First-principles data

Compound	Space group	Case	Method	Electron work function [eV]
ordered W0.5Mo0.5N(11-20) slab	P3m1, #156	film thickness 8.7 Å	DFT (PBE)	4.0